We ran HSE on lithium silver sulfide (LiAgS) in No. 12 and found that its computed direct gap E_g^dir is 1.78 eV.